Computed values

[DFT-r2SCAN] Fe3Co4 (No. 166), Cu at the Co position (CuCo) (site 2 of 2), site fraction 1/16: mean density of states in a window of roughly ±0.4 eV centred on E_F = 0.464 states/eV per atom, DOS spin polarization near E_F = -47.82 %, net μ_spin per cell = 62.24 Bohr magnetons, highest spin magnetic moment among all atomic sites = 3.054 Bohr magnetons
[DFT-PBEsol] Pd4CuNiIn6 (I4/mmm): V/N = 16.6 A^3/atom